| Formula | Space group | System | Method | Remark | Result |
|---|---|---|---|---|---|
| SiH$_3$N(CH$_3$)$_2$(ads) on NiSi$_2$(111) with Si termination | - | - | rev-vdW-DF2 | - | ΔE$_{ZPE}$,ads 0.06 eV; net adsorbate charge (Bader partitioning of the electron density) -0.05 e; adsorption-induced work function shift Δφ for a surface area of 1.15 nm² per adsorbate -1.08 eV; top harmonic vibrational frequency of the adsorbed species 3028 cm^-1 |
| amorphous SiO$_2$ with 4.1×10¹⁴ OH/cm² | - | reaction O-H* + MoOCl4 → O-MoOCl3* + HCl at a full inhibitor layer of bis(dimethylamino)dimethylsilane (bound by SiMe2(NMe2)2 + H* → SiC4H12N* + C2H7N; 2.1 per nm²), less one molecule per cell,, 1.45 nm² cell, gas at 10 Pa | transition-state theory on r2SCAN+rVV10 | not checked against measurements; one patch of a glass that a learned potential made; the reference layer relaxed to a lower form; the slab has a lower form; with estimated vibrations | log k$_b$ (base 10, backward reaction, s⁻¹) at 400 °C 9.1; activation energy from the local Arrhenius slope for gaseous product desorption at 400 °C 0.34 eV; base-10 logarithm of the Arrhenius A factor for release of the gaseous product from the surface, in s⁻¹, at 400 °C 15.7; log10 of the rate coefficient for desorption of the gaseous product in s⁻¹ at 400 °C 13.1; base-10 logarithm of the reactive sticking coefficient, 400 °C -4.9 |
| amorphous HfO$_2$ film on amorphous SiO$_2$ | - | added Ti atom (bonded to 6 O at 1.88 to 2.39 Å; at the interface) at Ti on Hf's site (charge -1; spin moment 1 μB; at the interface) in a stack | HSE06 ΔSCF | atoms' shifts narrowly missed their lab check; one small model of the interface; the mean of any spin-split line; includes a wider rearrangement of the stack | Ti 2p3/2 peak position (binding energy, amorphous HfO$_2$ VBM at zero, calibrated to one experimental peak) 454.26 eV |
| monoclinic HfO$_2$($\bar{1}$11) hydroxylated to 2.3 bridged and 2.3 terminal OH groups/nm² | - | surface O atom (bonded to Hf, and to S of the adsorbate; accepting an H bond from O; 0.2 Å above the adsorbate-free surface's top heavy atom) beside reacted SOCl2 (split into ClOS (on Hf and O) and Cl (on Hf)), coverage 0.76 per nm² | r2SCAN+rVV10 | other products may be lower | r(O-Hf) 2.37 Å; O–S(ads) bond length 1.50 Å; length of the hydrogen bond accepted from oxygen, measured between H and the acceptor 1.74 Å |
| 3R-molybdenum(IV) sulfide | #160 | Sn-for-Mo substitution | r2SCAN+rVV10 | the spin is unsure | unpaired electron count at charge 0 2; unpaired electron count at charge -1 1; unpaired electron count at charge -2 0.0; local magnetic moment on the Sn atom in charge state 0, within its PAW sphere 0.03 μ_B; local magnetic moment on the Sn atom in charge state -1, within its PAW sphere 0.02 μ_B |
| bare Ru(0001) surface | - | reaction Ru(EtCp)(dmpd) → C14H19Ru* + H* (by C-H scission; Ru(EtCp)(dmpd) = (2,4-dimethylpentadienyl)(ethylcyclopentadienyl)ruthenium) at a full inhibitor layer of aniline (bound by aniline → C6H6N* + ½ H2; 1.9 per nm²), less one molecule per cell,, 1.57 nm² cell | optB88-vdW//r2SCAN+rVV10 | not checked against measurements | energy of the transition state with respect to the separated reactants -0.93 eV; activation energy from the adsorbed state 0.20 eV; ΔE$_{TS}$ = E$_{TS}$(with inhibitor) − E$_{TS}$(without inhibitor), best site on each surface 0.12 eV; ΔE$_r$ for forming the adsorbed products from the non-interacting reactants -1.74 eV |
| amorphous InGaZnO$_4$ (a-InGaZnO$_4$) | - | Zn atom (bonded to 6 O; 3.93 Å from the defect) at interstitial H (charge -1; as a hydroxyl; nearest metals Ga at 2.4 Å, Ga at 2.5 Å, Ga at 2.7 Å, In at 2.8 Å and Ga at 2.9 Å) | r²SCAN | not checked against measurements; a learned potential made the glass; it may ionize in a larger cell; metals trap two of the electrons, and in HSE06 such forms are almost never as stable as charge +1; without the cell's charged background, about 0.2 eV higher per unit of positive charge; with the core hole its sign may differ | Zn 1s BE shift (initial state only) vs. mean Zn BE of the defect-free film -0.11 eV; Zn 1s BE shift (initial state only, same atom, defective minus pristine) 0.09 eV |
| pseudomorphic Al film on the bare cubic TaN(100) surface | - | - | rev-vdW-DF2 | the same calculation in r2SCAN+rVV10 missed its lab check on wetting; depends on the slab's thickness, as the crystal is unstable; includes a change of the substrate itself; a soft, vacancy-free slab, unlike the real crystal; the slab's layers can slide, which moves energies by 0.2 eV | per-atom energy of added monolayer 2 with the unstrained bulk metal as zero 0.16 eV |
| titanium disilicide | #63 | interstitial F diffusion, in the fastest direction, along [001], under 1 bar each of HF and H2, as if the solution stayed dilute and no compound formed | RPBE + harmonic transition-state theory on rescaled r2SCAN geometries and vibrations | not checked against measurements | log10 permeability in atoms/(m·s) at 100 °C -33.3; log10 permeability in atoms/(m·s) at 400 °C -10.7; log10 permeability in atoms/(m·s) at 800 °C -0.1 |
| B4 zinc(II) oxide | - | Ni-for-Zn substitution, charge +1, spin 3/2, about C3v symmetry | DD-PBE0 on HSE06 geometries | - | sum of Ni atomic spin populations 2.10 electrons; sum of O atomic spin populations 0.86 electrons; sum of Zn atomic spin populations 0.04 electrons |
| reaction WBr5* + H* → WBr4* + HBr* on Si-terminated tetragonal WSi2(112) | - | - | rev-vdW-DF2 | this method puts whole depositions too far uphill; the surface itself rearranges | energy change of the surface reaction, each species adsorbed on its own 1.24 eV |
| monoclinic zirconium oxide | - | complex of a C-for-O substitution and a H interstitial, charge 0, spin 1/2, on the O site with 3 Zr at a mean 2.09 Å, about C1 symmetry, nucleus: Zr with 6 O at 2.10 to 2.24 Å, 1 C at 2.21 Å and 1 H at 2.25 Å, 2.21 Å from the atom with the most spin | r2SCAN on HSE06 geometries | this charge is never the stable one | Voronoi spin population of the atom 0.013 electrons |